Simulation summary

Compound; Case; Theory; Mean Si–O anchoring bond length, pre-kick [Å]; r(Si–Cl) within the group, before the kick [Å]; Group Bader charge q_Bader before recoil [e]; Atoms-in-molecules (AIM) charge on the kicked Si before the impulse [e]; Mean Bader charge on the bonded O neighbors before the kick [e]
low-cristobalite SiO₂(101) with 4.9 single silanol groups per nm², then 0.6 HCl per nm² added; recoil ejection of SiCl from the surface, kick along the outward normal to the group SiCl as a whole, which has 3 Si-O bonds to the surface and whose Si lies 3.51 Å below the highest atom, 1.63 nm² cell at 0 K; r2SCAN; 1.61; 2.03; 2.42; 3.17; -1.62